Computed values

splitting of the BF2-OSi(OH)3 cluster (borosilicate glass model) at its B-O linkage by F⁻ in aqueous medium, 1 M etchant, 3 more waters treated explicitly, associative channel; PBE0-D3(BJ)/SMD//B3LYP-D4 (remark: this method missed its lab check); Gibbs energy of the reactant complex relative to the separated reactants (25 °C): 10.8 kJ/mol; Gibbs energy of the first intermediate relative to the separated reactants (adduct, 25 °C): -50.3 kJ/mol; Gibbs energy of the second transition state relative to the separated reactants (H transfer, 25 °C): 25.3 kJ/mol; Gibbs energy of the second intermediate relative to the separated reactants (adduct, 25 °C): -3.2 kJ/mol; Gibbs energy of the third transition state relative to the separated reactants (B-F forms and B-O breaks, 25 °C): 61.3 kJ/mol; Gibbs energy of the product complex relative to the separated reactants (25 °C): -67.9 kJ/mol
amorphous SiO2 with 4.1 OH per nm², reaction O-H* + BuCHCH2 → O-(BuCHCH2·H)* (BuCHCH2 = 1-hexene), 1.45 nm² cell; r²SCAN+rVV10 (remark: not checked against measurements; one patch of a glass that a learned potential made; the slab has a lower form); reaction energy (from the separated reactants to the adsorbed products, with the surface annealed): -1.18 eV
Cu_4 on graphene, best structure from the search, no reaction with the substrate; DFT-PBEsol (remark: the same calculation in r2SCAN+rVV10 missed its lab check); binding energy per atom against isolated adatoms (positive if bound): 1.49 eV; energy to detach one atom as an isolated adatom: 1.97 eV; energy per atom relative to the bulk metal: 2.04 eV; binding energy per atom against free atoms (positive if bound): 2.04 eV; energy to split into adsorbed clusters of 2 and 2 atoms: 1.43 eV
bixbyite In2O3 (Ia-3), cadmium on the indium site, lowest-energy configuration for each charge state; DD-r²SCAN (remark: the supercell may bias an open shell's anisotropy; not checked against measurements); slope of the formation energy with tensile biaxial strain in the (001) plane (charge 0, minimum over orientations): -41 meV/%; slope of the formation energy with tensile biaxial strain in the (001) plane (charge 0, maximum over orientations): -20 meV/%; slope of the formation energy with tensile strain under uniaxial stress along [110] (charge 0, minimum over orientations): -26 meV/%; slope of the formation energy with tensile strain under uniaxial stress along [110] (charge 0, maximum over orientations): 12 meV/%